Relaxed structures from a DFT study of interstitial Li at the Si core of the Lomer edge dislocation in SiC (F-43m)

They can include metastable forms and reference structures, such as a clean host or a free molecule. Learned potentials proposed many of the starting structures, and made any amorphous part.

The defect in the dipole's cell (C280LiSi280, charge +1), relaxed in r2SCAN:
561
Lattice="15.3561 -15.482 -1.5404 15.3562 15.482 1.5401 0 0 12.3218" pbc="T T T"
Si 15.311 -13.821 0
C 13.915 -12.652 0
C 16.967 -12.725 0
Si 15.747 -9.397 0
Si 18.827 -9.441 0
Si 12.737 -9.321 0
Si 9.729 -9.21 0
C 20.432 -8.353 0
C 14.276 -8.265 0
C 17.313 -8.304 0
C 8.187 -8.196 0
C 11.27 -8.208 0
Si 6.647 -5.166 0.002
Si 9.727 -5.166 0.002
Si 12.737 -5.075 0.001
Si 15.734 -4.99 0.001
Si 18.823 -4.948 0
Si 21.967 -4.879 0
Si 25.12 -4.879 0
C 8.187 -4.18 0.003
C 5.177 -4.061 0.002
C 11.197 -4.061 0.002
C 14.165 -3.907 0.001
C 17.216 -3.861 0
C 20.341 -3.791 0
C 26.747 -3.792 0
C 23.544 -3.693 0
Si 7.038 -1.036 0.008
Si 9.337 -1.036 0.008
Si 4.172 -0.677 0.001
Si 12.203 -0.677 0.001
Si 1.12 -0.584 0.001
Si 15.255 -0.584 0.001
Si 18.359 -0.517 0
Si 28.729 -0.517 0
Si 21.552 -0.366 0
Si 25.535 -0.366 0
C 15.065 -14.907 1.54
Si 14.072 -11.565 1.54
Si 17.121 -11.631 1.54
C 18.759 -10.56 1.54
C 15.663 -10.489 1.54
C 12.677 -10.374 1.54
Si 8.187 -7.187 1.54
Si 11.273 -7.19 1.54
Si 14.288 -7.197 1.54
Si 17.325 -7.191 1.539
Si 20.435 -7.202 1.539
Si 23.544 -7.206 1.54
C 6.64 -6.178 1.54
C 9.735 -6.178 1.54
C 12.778 -6.119 1.54
C 15.788 -6.082 1.54
C 18.867 -6.075 1.54
C 21.989 -6.036 1.54
Si 8.187 -3.176 1.54
Si 5.247 -3.018 1.54
Si 11.127 -3.018 1.54
Si 14.044 -2.823 1.54
Si 17.1 -2.76 1.54
Si 20.259 -2.667 1.54
Si 26.829 -2.667 1.54
Si 23.544 -2.537 1.54
C 6.771 -2.05 1.54
C 9.604 -2.05 1.54
C 3.929 -1.759 1.541
C 12.446 -1.758 1.54
C 15.466 -1.671 1.54
C 18.561 -1.613 1.54
C 28.526 -1.612 1.54
C 21.772 -1.481 1.54
C 25.315 -1.481 1.54
Si 6.234 1.44 1.54
Si 10.141 1.44 1.54
Si 3.044 1.599 1.54
Si 13.331 1.598 1.54
Si 16.421 1.661 1.54
Si 19.44 1.757 1.54
Si 27.647 1.757 1.54
Si 22.255 2.084 1.54
Si 24.832 2.084 1.54
C 8.187 2.41 1.54
C 4.779 2.656 1.54
C 11.596 2.655 1.54
C 14.764 2.757 1.54
C 17.816 2.829 1.54
C 20.701 3.048 1.54
C 26.386 3.048 1.54
C 23.544 3.321 1.54
Si 6.622 5.948 1.54
Si 9.753 5.948 1.54
Si 12.904 6.041 1.54
Si 15.984 6.085 1.54
Si 18.994 6.161 1.54
Si 22.002 6.272 1.54
C 8.187 7.11 1.54
C 11.299 7.129 1.54
C 14.418 7.177 1.54
C 17.455 7.217 1.54
C 20.461 7.274 1.54
Si 18.993 10.407 1.541
Si 12.909 10.534 1.541
Si 15.997 10.492 1.541
C 14.515 11.621 1.541
C 17.566 11.574 1.541
Si 15.308 -13.821 3.08
C 13.914 -12.652 3.081
C 16.965 -12.724 3.081
Si 15.745 -9.396 3.08
Si 18.824 -9.436 3.077
Si 12.737 -9.32 3.08
Si 9.729 -9.209 3.08
C 20.43 -8.351 3.079
C 14.275 -8.264 3.08
C 17.311 -8.302 3.079
C 8.187 -8.196 3.081
C 11.27 -8.208 3.08
Si 6.647 -5.167 3.079
Si 9.727 -5.167 3.079
Si 12.737 -5.075 3.079
Si 15.734 -4.99 3.08
Si 18.823 -4.949 3.08
Si 21.967 -4.879 3.08
Si 25.12 -4.879 3.08
C 8.187 -4.181 3.077
C 5.177 -4.061 3.079
C 11.197 -4.061 3.079
C 14.165 -3.908 3.08
C 17.216 -3.861 3.08
C 20.341 -3.791 3.08
C 26.747 -3.792 3.08
C 23.544 -3.693 3.08
Si 7.038 -1.036 3.073
Si 9.337 -1.036 3.073
Si 4.172 -0.677 3.079
Si 12.203 -0.677 3.079
Si 1.12 -0.584 3.08
Si 15.255 -0.584 3.08
Si 18.359 -0.517 3.08
Si 28.729 -0.517 3.08
Si 21.552 -0.366 3.081
Si 25.535 -0.365 3.08
C 5.897 0.378 3.082
C 10.478 0.378 3.082
C 2.796 0.515 3.081
C 13.578 0.515 3.081
C 16.666 0.575 3.081
C 19.763 0.672 3.081
C 27.325 0.672 3.08
C 22.725 1.068 3.08
C 24.362 1.068 3.081
Si 8.187 3.582 3.079
Si 4.905 3.765 3.079
Si 11.469 3.765 3.079
Si 14.61 3.851 3.08
Si 17.659 3.917 3.08
Si 20.61 4.099 3.08
Si 26.478 4.099 3.08
Si 23.544 4.286 3.08
C 6.596 4.783 3.081
C 9.779 4.783 3.081
C 12.972 4.922 3.081
C 16.068 4.993 3.081
C 19.054 5.107 3.08
C 22.014 5.269 3.08
C 25.074 5.269 3.08
Si 11.296 8.28 3.08
Si 14.406 8.29 3.08
Si 17.443 8.285 3.08
Si 20.458 8.292 3.08
C 9.742 9.446 3.08
C 12.864 9.407 3.08
C 15.943 9.399 3.08
C 18.953 9.363 3.08
Si 14.631 12.722 3.081
Si 17.686 12.659 3.081
C 16.265 13.811 3.081
C 15.06 -14.907 4.621
Si 14.069 -11.564 4.621
Si 17.114 -11.629 4.619
C 18.751 -10.553 4.618
C 15.659 -10.487 4.62
C 12.675 -10.374 4.621
Si 8.187 -7.186 4.62
Si 11.273 -7.189 4.62
Si 14.287 -7.197 4.62
Si 17.325 -7.191 4.62
Si 20.435 -7.201 4.62
Si 23.544 -7.206 4.621
C 6.641 -6.177 4.62
C 9.734 -6.177 4.62
C 12.777 -6.118 4.62
C 15.788 -6.082 4.62
C 18.867 -6.075 4.62
C 21.989 -6.036 4.621
Si 8.187 -3.186 4.614
Si 5.242 -3.024 4.617
Si 11.132 -3.024 4.617
Si 14.049 -2.827 4.619
Si 17.102 -2.761 4.62
Si 20.259 -2.668 4.621
Si 26.828 -2.668 4.621
Si 23.544 -2.538 4.621
C 6.771 -2.057 4.607
C 9.604 -2.057 4.607
C 3.926 -1.762 4.619
C 12.449 -1.762 4.619
C 15.468 -1.673 4.62
C 18.562 -1.613 4.621
C 28.525 -1.613 4.62
C 21.773 -1.481 4.621
C 25.314 -1.481 4.621
Si 6.232 1.443 4.616
Si 10.143 1.443 4.617
Si 3.04 1.598 4.619
Si 13.335 1.598 4.619
Si 16.423 1.661 4.62
Si 19.441 1.757 4.621
Si 27.646 1.757 4.621
Si 22.255 2.084 4.621
Si 24.832 2.084 4.621
C 8.187 2.41 4.625
C 4.776 2.656 4.623
C 11.598 2.656 4.623
C 14.766 2.758 4.621
C 17.818 2.83 4.621
C 20.702 3.048 4.621
C 26.386 3.048 4.621
C 23.544 3.321 4.621
Si 6.619 5.951 4.619
Si 9.756 5.951 4.619
Si 12.907 6.045 4.618
Si 15.986 6.086 4.62
Si 18.994 6.161 4.621
Si 22.002 6.273 4.621
C 8.187 7.11 4.621
C 11.301 7.131 4.62
C 14.42 7.179 4.62
C 17.456 7.218 4.62
C 20.461 7.274 4.621
Si 18.993 10.407 4.62
Si 12.909 10.533 4.62
Si 15.997 10.492 4.62
C 14.515 11.621 4.62
C 17.566 11.574 4.62
Si 7.008 -1.073 6.138
Si 9.367 -1.073 6.138
Si 15.298 -13.821 6.161
C 13.907 -12.652 6.161
C 16.946 -12.721 6.161
Si 15.744 -9.395 6.161
Si 18.823 -9.436 6.161
Si 12.736 -9.32 6.161
Si 9.728 -9.209 6.161
C 20.43 -8.351 6.161
C 14.275 -8.263 6.161
C 17.311 -8.302 6.161
C 8.187 -8.195 6.161
C 11.269 -8.207 6.161
Si 6.647 -5.167 6.16
Si 9.727 -5.167 6.16
Si 12.738 -5.075 6.16
Si 15.735 -4.991 6.161
Si 18.823 -4.949 6.161
Si 21.967 -4.879 6.161
Si 25.12 -4.88 6.161
C 8.187 -4.178 6.159
C 5.178 -4.06 6.16
C 11.197 -4.06 6.16
C 14.167 -3.909 6.16
C 17.217 -3.862 6.161
C 20.341 -3.792 6.161
C 26.746 -3.792 6.161
C 23.544 -3.694 6.161
Si 4.149 -0.692 6.16
Si 12.226 -0.692 6.16
Si 1.111 -0.588 6.16
Si 15.264 -0.588 6.16
Si 18.362 -0.518 6.161
Si 28.725 -0.518 6.161
Si 21.553 -0.366 6.161
Si 25.534 -0.366 6.161
C 5.886 0.373 6.164
C 10.489 0.372 6.164
C 2.787 0.513 6.161
C 13.587 0.513 6.161
C 16.671 0.575 6.161
C 19.765 0.672 6.161
C 27.323 0.672 6.161
C 22.726 1.068 6.161
C 24.362 1.068 6.161
Si 8.187 3.596 6.156
Si 4.892 3.779 6.15
Si 11.483 3.778 6.15
Si 14.617 3.853 6.159
Si 17.662 3.918 6.161
Si 20.611 4.099 6.161
Si 26.477 4.099 6.161
Si 23.544 4.286 6.161
C 6.59 4.787 6.16
C 9.785 4.787 6.16
C 12.98 4.929 6.159
C 16.072 4.995 6.161
C 19.056 5.108 6.161
C 22.014 5.269 6.161
C 25.073 5.269 6.161
Si 11.296 8.28 6.16
Si 14.406 8.29 6.16
Si 17.444 8.285 6.161
Si 20.458 8.293 6.161
C 9.742 9.446 6.161
C 12.864 9.407 6.161
C 15.943 9.399 6.16
C 18.954 9.363 6.16
Si 14.629 12.721 6.16
Si 17.682 12.655 6.16
C 16.263 13.81 6.16
C 15.06 -14.907 7.701
Si 14.069 -11.564 7.702
Si 17.114 -11.629 7.703
C 18.751 -10.553 7.704
C 15.659 -10.487 7.702
C 12.675 -10.373 7.701
Si 8.187 -7.186 7.701
Si 11.273 -7.189 7.701
Si 14.287 -7.197 7.702
Si 17.325 -7.191 7.702
Si 20.435 -7.201 7.702
Si 23.544 -7.206 7.701
C 6.641 -6.176 7.701
C 9.734 -6.176 7.701
C 12.777 -6.118 7.701
C 15.788 -6.082 7.701
C 18.867 -6.075 7.701
C 21.989 -6.036 7.701
Si 8.187 -3.187 7.701
Si 5.241 -3.026 7.701
Si 11.133 -3.026 7.701
Si 14.052 -2.83 7.701
Si 17.103 -2.762 7.701
Si 20.26 -2.668 7.701
Si 26.828 -2.668 7.701
Si 23.544 -2.538 7.701
C 6.771 -2.054 7.701
C 9.604 -2.055 7.701
C 3.922 -1.766 7.702
C 12.453 -1.766 7.701
C 15.47 -1.673 7.701
C 18.563 -1.613 7.701
C 28.524 -1.613 7.701
C 21.773 -1.481 7.701
C 25.314 -1.481 7.701
Li 8.187 0.446 7.698
Si 6.061 1.452 7.702
Si 10.314 1.452 7.702
Si 3.002 1.596 7.701
Si 13.373 1.595 7.701
Si 16.433 1.66 7.701
Si 19.445 1.757 7.701
Si 27.643 1.757 7.701
Si 22.256 2.084 7.701
Si 24.831 2.084 7.701
C 8.187 2.47 7.701
C 4.708 2.684 7.701
C 11.666 2.684 7.701
C 14.785 2.761 7.701
C 17.824 2.83 7.701
C 20.704 3.048 7.701
C 26.384 3.048 7.701
C 23.544 3.322 7.701
Si 6.619 5.952 7.701
Si 9.756 5.952 7.701
Si 12.907 6.046 7.701
Si 15.987 6.086 7.701
Si 18.995 6.162 7.701
Si 22.003 6.273 7.701
C 8.187 7.11 7.701
C 11.301 7.131 7.701
C 14.42 7.179 7.701
C 17.456 7.218 7.701
C 20.462 7.275 7.701
Si 18.993 10.407 7.701
Si 12.908 10.533 7.701
Si 15.996 10.49 7.701
C 14.514 11.62 7.701
C 17.564 11.573 7.7
Si 15.308 -13.821 9.242
C 13.914 -12.652 9.241
C 16.965 -12.724 9.241
Si 15.745 -9.395 9.242
Si 18.824 -9.436 9.244
Si 12.736 -9.32 9.242
Si 9.729 -9.209 9.242
C 20.43 -8.351 9.243
C 14.275 -8.264 9.242
C 17.311 -8.302 9.243
C 8.187 -8.195 9.242
C 11.269 -8.207 9.242
Si 6.647 -5.167 9.243
Si 9.727 -5.167 9.243
Si 12.738 -5.075 9.242
Si 15.735 -4.991 9.242
Si 18.823 -4.949 9.242
Si 21.967 -4.879 9.242
Si 25.12 -4.88 9.242
C 8.187 -4.178 9.244
C 5.178 -4.06 9.243
C 11.197 -4.06 9.243
C 14.167 -3.909 9.242
C 17.217 -3.862 9.242
C 20.341 -3.792 9.242
C 26.746 -3.792 9.242
C 23.544 -3.694 9.242
Si 4.149 -0.692 9.243
Si 12.226 -0.692 9.243
Si 1.111 -0.588 9.243
Si 15.264 -0.588 9.243
Si 18.362 -0.518 9.242
Si 28.725 -0.518 9.242
Si 21.553 -0.366 9.242
Si 25.534 -0.366 9.241
C 5.885 0.372 9.239
C 10.489 0.372 9.239
C 2.787 0.513 9.242
C 13.587 0.513 9.242
C 16.671 0.575 9.242
C 19.765 0.672 9.242
C 27.323 0.672 9.241
C 22.726 1.068 9.241
C 24.362 1.068 9.241
Si 8.187 3.595 9.247
Si 14.617 3.853 9.244
Si 17.662 3.918 9.242
Si 20.611 4.099 9.242
Si 26.477 4.099 9.241
Si 23.544 4.286 9.241
C 6.59 4.787 9.242
C 9.785 4.787 9.242
C 12.98 4.929 9.244
C 16.072 4.995 9.242
C 19.056 5.108 9.242
C 22.014 5.269 9.242
C 25.073 5.269 9.241
Si 11.296 8.28 9.242
Si 14.406 8.29 9.242
Si 17.444 8.285 9.242
Si 20.458 8.293 9.242
C 9.742 9.446 9.242
C 12.864 9.407 9.242
C 15.943 9.399 9.242
C 18.954 9.364 9.242
Si 14.628 12.72 9.242
Si 17.679 12.652 9.242
C 16.261 13.809 9.242
Si 7.008 -1.072 9.264
Si 9.367 -1.073 9.264
Si 4.892 3.778 9.253
Si 11.483 3.778 9.253
C 15.065 -14.907 10.782
Si 14.072 -11.564 10.782
Si 17.121 -11.631 10.782
C 18.759 -10.56 10.782
C 15.663 -10.489 10.782
C 12.676 -10.374 10.782
Si 8.187 -7.186 10.782
Si 11.273 -7.189 10.782
Si 14.288 -7.197 10.782
Si 17.325 -7.192 10.783
Si 20.435 -7.202 10.783
Si 23.544 -7.206 10.782
C 6.641 -6.177 10.782
C 9.734 -6.177 10.782
C 12.777 -6.119 10.782
C 15.788 -6.082 10.783
C 18.867 -6.075 10.782
C 21.989 -6.036 10.782
Si 8.187 -3.186 10.788
Si 5.242 -3.024 10.786
Si 11.132 -3.024 10.786
Si 14.048 -2.826 10.783
Si 17.102 -2.761 10.782
Si 20.259 -2.667 10.782
Si 26.828 -2.667 10.782
Si 23.544 -2.538 10.782
C 6.771 -2.056 10.795
C 9.604 -2.056 10.795
C 3.926 -1.762 10.784
C 12.449 -1.762 10.784
C 15.468 -1.672 10.783
C 18.562 -1.613 10.782
C 28.525 -1.613 10.782
C 21.773 -1.481 10.782
C 25.314 -1.481 10.782
Si 6.232 1.443 10.786
Si 10.143 1.443 10.786
Si 3.04 1.598 10.784
Si 13.335 1.598 10.784
Si 16.423 1.661 10.782
Si 19.441 1.757 10.782
Si 27.646 1.757 10.782
Si 22.255 2.084 10.782
Si 24.832 2.084 10.782
C 8.187 2.41 10.778
C 4.776 2.656 10.78
C 11.598 2.656 10.78
C 14.766 2.758 10.782
C 17.818 2.83 10.782
C 20.702 3.048 10.782
C 26.386 3.048 10.782
C 23.544 3.321 10.782
Si 6.619 5.951 10.784
Si 9.756 5.951 10.784
Si 12.907 6.045 10.785
Si 15.986 6.086 10.783
Si 18.995 6.162 10.782
Si 22.002 6.273 10.782
C 8.187 7.11 10.782
C 11.301 7.131 10.783
C 14.42 7.18 10.783
C 17.456 7.218 10.782
C 20.461 7.275 10.782
Si 18.993 10.407 10.782
Si 12.908 10.533 10.782
Si 15.995 10.491 10.783
C 14.514 11.62 10.782
C 17.564 11.573 10.783
C 5.897 0.378 12.32
C 10.478 0.378 12.32
C 2.796 0.515 12.322
C 13.578 0.515 12.322
C 16.666 0.575 12.322
C 19.763 0.672 12.322
C 27.325 0.672 12.322
C 22.725 1.068 12.322
C 24.362 1.068 12.322
Si 8.187 3.581 12.323
Si 4.905 3.765 12.324
Si 11.469 3.765 12.324
Si 14.61 3.851 12.323
Si 17.659 3.917 12.322
Si 20.61 4.099 12.322
Si 26.478 4.099 12.322
Si 23.544 4.286 12.322
C 6.596 4.783 12.322
C 9.779 4.783 12.322
C 12.972 4.922 12.322
C 16.068 4.993 12.322
C 19.055 5.108 12.322
C 22.014 5.269 12.322
C 25.074 5.269 12.322
Si 11.296 8.28 12.323
Si 14.406 8.29 12.323
Si 17.443 8.285 12.323
Si 20.458 8.293 12.322
C 9.742 9.446 12.322
C 12.864 9.407 12.323
C 15.943 9.399 12.323
C 18.953 9.363 12.323
Si 14.629 12.721 12.323
Si 17.682 12.655 12.323
C 16.263 13.81 12.323
